crystal  case  method  Hirshfeld charge q(Cu) in the first product [e]  Cl–H internuclear separation for the new bond in the second-listed product [Å]  second-product Mayer bond order for the newly created Cl–H bond  q$_{Hirshfeld}$(Cl) in product 2 [e]
gas-phase abstraction Cu(P(CH3)3)(acac) + Cl → Cu(CH3C(O)CHC(CH2)O)(P(CH3)3) + HCl  acac: acetylacetonate  ωB97X-D3(BJ)  0.28  1.28  0.99  -0.13